| Compound | Symmetry | Case | Functional | Remark | Defect formation energy [eV] |
|---|---|---|---|---|---|
| TiN₃Cl₃ | P-1, no. 2 | neutral point defect V_Cl (site 2 of 3), 28-atom cell, from the pure elements | LDA | doubtful: it includes the strain energy of another functional's geometry | 2.95 |
| intermetallic Nb₅Mo₄Al | P4/mmm, no. 123 | neutral point defect Hᵢ, 40-atom cell, from the pure elements | PBEsol | - | -0.18 |
| yttrium indium gallium nitride YIn₆GaN₈ | P-42m, no. 111 | neutral point defect Liᵢ, 32-atom cell, from the pure elements | r2SCAN | - | 0.04 |
| rubidium silver bromide RbAgBr₃ | I4/m, no. 87 | neutral point defect V_Br (4-fold site), 30-atom cell, from the pure elements | HSE06 | doubtful: it includes the strain energy of another functional's geometry | 0.31 |
| Zr₇TaC₄N₄ | Pm, no. 6 | neutral point defect V_C (site 3 of 4), 32-atom cell, from the pure elements | r2SCAN | - | 0.81 |
| hafnium molybdenum silicide HfMoSi | Pnma, no. 62 | neutral point defect V_Mo, 24-atom cell, from the pure elements | PBEsol | - | 2.57 |
| zirconium palladium germanide Zr₂Pd₉Ge | P4/mmm, no. 123 | neutral point defect Ge_Pd (site 2 of 4), 24-atom cell, from the pure elements | r2SCAN+SOC | doubtful: it includes the strain energy of another functional's geometry | 1.82 |
| barium iron cobalt phosphide BaFeCoP₂ | I-4m2, no. 119 | neutral point defect V_Co, 25-atom cell, from the pure elements | vdW-DF2 | - | 1.27 |